Task: estimate the r²SCAN result for Zn3Hg2S4Se (R3m).
Answer: lowest zone-center optical phonon frequency (negative if imaginary) 16.39 cm-1

Q: What does PET-OMAD-S (machine-learned potential) give for Ga6RhLa (P4/mmm)?
A: The lowest zone-center optical phonon frequency (negative if imaginary) is 36.60 cm-1.

Task: estimate the r²SCAN result for V2NbC (Cmcm).
Answer: lowest zone-center optical phonon frequency (negative if imaginary) 175.3 cm-1

Q: What does GGA-PBEsol give for ScPtPdIn (F-43m)?
A: The lowest zone-center optical phonon frequency (negative if imaginary) is 84.42 cm-1.

Q: What does HSE give for Mg2Hg2Se3Te (P-4m2) (ε_biax = -0.8% in the (100) plane)?
A: The lowest zone-center optical phonon frequency (negative if imaginary) is 18.27 cm-1.

Task: estimate the MACE-MPA-0 (machine-learned potential) result for Zn3MgNa2K2P4 (Fmm2).
Answer: lowest zone-center optical phonon frequency (negative if imaginary) 83.40 cm-1

Task: estimate the r²SCAN result for Cu2CaGeTe4 (I-42m).
Answer: lowest zone-center optical phonon frequency (negative if imaginary) 27.87 cm-1

Q: What does PET-OMat-S (machine-learned potential) give for HfCo2Si2 (I4/mmm) (ε_biax = -2% in the (110) plane)?
A: The lowest zone-center optical phonon frequency (negative if imaginary) is 128.3 cm-1.

Task: estimate the r²SCAN result for PbGe8Si3 (P3m1) (at 1 GPa).
Answer: lowest zone-center optical phonon frequency (negative if imaginary) 33.24 cm-1

Task: estimate the BEEF-vdW result for Cu2SnSb (R-3m) (on the lattice of Au2SnSb).
Answer: lowest zone-center optical phonon frequency (negative if imaginary) 17.08 cm-1

Task: estimate the GGA-PBEsol result for NiAs-type SnCu (P63/mmc).
Answer: lowest zone-center optical phonon frequency (negative if imaginary) 115.8 cm-1

Task: estimate the r²SCAN result for ScCu2GaO4 (P-3m1).
Answer: lowest zone-center optical phonon frequency (negative if imaginary) 52.46 cm-1

Task: estimate the GGA-PBEsol result for TlY2CsS4 (P-6m2).
Answer: lowest zone-center optical phonon frequency (negative if imaginary) 39.62 cm-1, average electronic part of the relative permittivity 6.264, mean long-wavelength refractive index 2.503 and optical birefringence (extraordinary minus ordinary) -0.058

Q: What does r²SCAN give for Fe6Ta3ZrHf2 (Cmmm)?
A: The lowest zone-center optical phonon frequency (negative if imaginary) is 90.27 cm-1.

Task: estimate the HSE06+D3 result for KH4WNS4 (I-4).
Answer: lowest zone-center optical phonon frequency (negative if imaginary) 44.79 cm-1

Q: What does HSE give for AlCuY2 (Fm-3m)?
A: The lowest zone-center optical phonon frequency (negative if imaginary) is 70.17 cm-1.

Q: What does r²SCAN give for copper aluminum ditelluride (CuAlTe2) (I-42d)?
A: The lowest zone-center optical phonon frequency (negative if imaginary) is 61.20 cm-1.

Q: What does PET-MAD-S 1.6 (machine-learned potential) give for HfSnO4 (Cmmm) (at 9 GPa)?
A: The lowest zone-center optical phonon frequency (negative if imaginary) is 84.75 cm-1, the direction-averaged lattice contribution to the thermal conductivity at 300 K is 29.96 W/(m·K) and the lattice thermal conductivity (κxx + κyy + κzz)/3 at 300 K with one isotope per element is 30.49 W/(m·K).

Q: What does SevenNet-0 (machine-learned potential) give for ZrAg3F7 (Cm)?
A: The lowest zone-center optical phonon frequency (negative if imaginary) is 24.26 cm-1.

Q: What does SOGGA give for L12 Co3Ti (Pm-3m)?
A: The lowest zone-center optical phonon frequency (negative if imaginary) is 196.2 cm-1.

Q: What does GGA-PBEsol give for MgHgC4N4S4 (I-4)?
A: The lowest zone-center optical phonon frequency (negative if imaginary) is 35.13 cm-1, the average electronic part of the relative permittivity is 3.287, the mean long-wavelength refractive index is 1.813 and the optical birefringence (extraordinary minus ordinary) is -0.143.

Task: estimate the PET-MAD-S 1.6 (machine-learned potential) result for PdSnSb2 (Cmmm).
Answer: lowest zone-center optical phonon frequency (negative if imaginary) 33.40 cm-1

Task: estimate the SevenNet-l3i5 (machine-learned potential) result for NbZr3Hf2N6 (P-62m).
Answer: lowest zone-center optical phonon frequency (negative if imaginary) 131.3 cm-1

Task: estimate the MACE-MPA-0 (machine-learned potential) result for In2Ba (Imma) (ε_biax = +0.75% in the (001) plane).
Answer: lowest zone-center optical phonon frequency (negative if imaginary) 50.68 cm-1